Calculated properties

Formula  Symmetry  Case  Method  Remark  Result
hexagonal TiMoCo6  P-6m2  -  LDA  -  DOS within ~0.2 eV of EF 0.956 states/eV per atom
monoclinic Fe2Pt5Ni3  C2/m  uniaxial [010] strain of +2%  PBEsol  -  DOS within ~0.2 eV of EF 1.043 states/eV per atom; near-EF spin polarization -37.79 %; max. atomic spin moment ms 2.944 μ_B; strain energy Es 2.193 meV/atom; stress along the uniaxial loading direction (positive for tension) 2.808 GPa
cubic Pt7Pd  Fm-3m  ε_biax = +2.25% in the (001) plane, all other strains zero  r2SCAN  -  DOS within ~0.2 eV of EF 1.951 states/eV per atom; strain energy Es 25.16 meV/atom; mean biaxial stress (tension positive) 10.80 GPa
orthorhombic SrPd2AsP3  Imm2  (010) plane strained biaxially by +0.8%  LDA  -  DOS within ~0.2 eV of EF 0.212 states/eV per atom; strain energy Es 1.453 meV/atom; mean biaxial stress (tension positive) 1.385 GPa
tetragonal YSc2Pd3  P4/mmm  (001) plane strained biaxially by +1.6%  PBEsol  -  DOS within ~0.2 eV of EF 0.668 states/eV per atom; mean biaxial stress (tension positive) 2.843 GPa
tetragonal Sc4ZrN5  I4/m  (100) plane strained biaxially by -1%  PBEsol  -  DOS within ~0.2 eV of EF 0.139 states/eV per atom; strain energy Es 3.785 meV/atom; mean biaxial stress (tension positive) -5.482 GPa
tetragonal Sr5Cu  P4/mmm  -  r2SCAN  -  DOS within ~0.2 eV of EF 1.059 states/eV per atom
CaIrO3  P6322  -  LDA  -  DOS within ~0.2 eV of EF 0.536 states/eV per atom
Ta4TiNbFe2  P4/mmm  -  HSE06  -  DOS within ~0.2 eV of EF 0.628 states/eV per atom; near-EF spin polarization 9.27 %; max. atomic spin moment ms 2.084 μ_B
orthorhombic Ca2AuZn2  Immm  -  PBEsol  -  DOS within ~0.2 eV of EF 0.601 states/eV per atom
tetragonal Nb8Au  I4/mmm  -  BLYP  -  DOS within ~0.2 eV of EF 0.914 states/eV per atom
tetragonal CeCoSb2  P4/nmm  -  optB86b-vdW+SOC  -  DOS within ~0.2 eV of EF 1.169 states/eV per atom; max. atomic spin moment ms 0.970 μ_B; magnitude of the largest atomic orbital magnetic moment 0.086 μ_B
Ag5CuO2Te  P4/mmm  on the lattice of Na5CuO2Te  r2SCAN  -  DOS within ~0.2 eV of EF 0.155 states/eV per atom
BaAs3  C2/m  -  LDA  -  DOS within ~0.2 eV of EF 0.121 states/eV per atom
α-WB  -  (110) plane strained biaxially by -0.5%  r2SCAN  -  DOS within ~0.2 eV of EF 0.276 states/eV per atom; strain energy Es 1.290 meV/atom; mean biaxial stress (tension positive) -3.954 GPa
tetragonal AgCu2SbSe4  I-42m  -  r2SCAN  -  DOS within ~0.2 eV of EF 0.096 states/eV per atom; polycrystalline shear modulus in the Voigt-Reuss-Hill approximation 18.66 GPa; Young's modulus E in the Hill approximation 50.71 GPa; elastic stiffness coefficient c11 75.23 GPa; elastic stiffness coefficient c12 53.07 GPa; elastic stiffness coefficient c13 51.90 GPa
monoclinic Ni2AgCu5  C2/m  (010) plane strained biaxially by +2%  r2SCAN  -  DOS within ~0.2 eV of EF 0.472 states/eV per atom; near-EF spin polarization -26.76 %; max. atomic spin moment ms 0.465 μ_B
HfTa2Te6  C2/m  at 2 GPa  vdW-DF2  -  DOS within ~0.2 eV of EF 0.564 states/eV per atom
tetragonal Pd2Co3Pt2Ni  I-4m2  (100) plane strained biaxially by -1.5%  PBEsol  doubtful: the cells may differ in a second way, such as a distortion that only some of them made, so their differences needn't come from the stated change  DOS within ~0.2 eV of EF 1.176 states/eV per atom
LiO3  Imm2  +3.6% shear strain between [010] and [100]  PBEsol+D3  -  DOS within ~0.2 eV of EF 0.190 states/eV per atom; mean magnitude of the group velocity on the Fermi surface 3.506 10⁵ m/s
tetragonal Mn4NiAl5  P4/mmm  (100) plane strained biaxially by -2%  PBEsol  -  DOS within ~0.2 eV of EF 0.523 states/eV per atom; near-EF spin polarization -32.89 %; max. atomic spin moment ms 2.170 μ_B; strain energy Es 8.962 meV/atom; mean biaxial stress (tension positive) -5.945 GPa
tetragonal Ta4HfW5  P4/mmm  -  WC  -  DOS within ~0.2 eV of EF 0.895 states/eV per atom
tetragonal Ni4BiSn2Sb  I4/mmm  -  SOGGA11  -  DOS within ~0.2 eV of EF 0.729 states/eV per atom
cubic Ta  Fd-3m  -  HSE06  -  DOS within ~0.2 eV of EF 0.674 states/eV per atom